Ag₂TaNbO₆ in C2 by PBEsol -> conduction-band effective mass 0.72 m_e
Cd7S6Se in R3m, -0.5% biaxial strain in the (0001) plane by PW91 -> conduction-band effective mass 0.11 m_e
ScAlBi₂ in R3m by PBEsol (remark: doubtful: the gap is so narrow that the bands may be inverted) -> conduction-band effective mass 0.04 m_e
YScAl₂N₄ in Pmm2, -2.25% (100) biaxial strain, out-of-plane dimension fixed by LAK -> conduction-band effective mass 0.38 m_e